First-principles data

Formula  System  Functional  Electron work function [eV]
MgCu2-type CaAl2  (100)-oriented surface, outermost layer 2 Al, subsurface Ca  DFT-r2SCAN  3.99